Simulation summary

Formula & Space group & Case & Method & Calculated band gap [eV] & observed \\
\hline
ordered CaSi$_{0.5}$Ge$_{1.5}$O$_{5}$ & #2 & - & HISS & 6.03 & - \\
AlGa$_{2}$PSb$_{2}$ & #156 & +1.5% strain applied along the [1$\bar{1}$00] axis & r²SCAN & 0.00 & - \\
Sc2NiAg & Fm-3m & - & HSE06 & 0.00 & - \\
ordered Mg$_{0.5}$Zn$_{0.5}$O & #115 & 15 GPa & LDA & 2.22 & Mg0.5Zn0.5O (alloy): band gap = 4.5 eV (film) \\
BeCsBrCl$_{2}$ & #9 & - & HSE06 & 6.40 & - \\
Pb$_{3}$Sr$_{2}$BaSe$_{5}$S & #1 & - & HSE06 & 2.19 & - \\
MgPb5SSe5 & P2/m & +1.5% biaxial strain in the (001) plane & mTASK & 1.47 & - \\
chalcopyrite InCuS$_{2}$ & - & - & HSE06 & 1.24 & band gap = 1.53 eV (chalcopyrite, 300 K) \\